- Y₂AlSi₃ (yttrium aluminum silicide) in No. 44: HSE06 calculated electronic band gap 0.00 eV
- Pd₃Zn intermetallic in No. 47, constrained to the Rh₃Zn lattice: HISS calculated electronic band gap 0.00 eV